thermal ALD of Ti5Si3 on Si/Ti-terminated Ti5Si3(0001) from Ti(N(CH3)2)2Cl2, then SiH2I2, doses: 10 Pa for 2 s then 100 Pa for 10 s, with 5 s purges
functional: a mean-field microkinetic model on RPBE//rev-vdW-DF2 (worse than guessing on published processes)
remark: this model missed its lab check; growth from the precursor alone may be false; the model has no sink for the precursor's carbon, so any that stays limits growth; some by-products' volatility is assumed; no growth of Ti5Si3; that may be false, as this functional puts deposition too far uphill
net growth per cycle of silicon at a deposition temperature of 100 °C: 0.00 atoms/nm²
net growth per cycle of titanium at a deposition temperature of 100 °C: 0.00 atoms/nm²

thermal ALD of TiSi2 on Si-terminated C54-TiSi2(111) from TiCl4, then Si2Cl6, then H2, doses: 10 Pa for 2 s then 100 Pa for 10 s then 100 Pa for 10 s, with 5 s purges
functional: a mean-field microkinetic model on optB88-vdW//rev-vdW-DF2 (worse than guessing on published processes)
remark: this model missed its lab check; some by-products' volatility is assumed; saturation is unsure, as dense layers rebuild the surface; no growth of TiSi2, with solid TiCl3 favoured; that may be false, as this functional puts deposition too far uphill
net growth per cycle of silicon at a deposition temperature of 100 °C: -0.0052 atoms/nm²